1. FeCoIr2 (I-4m2): r2SCAN DOS at E$_{F}$ 0.88 per eV per atom
2. Fe2Ni3Rh4 (C2/m): r2SCAN DOS at E$_{F}$ 0.87 per eV per atom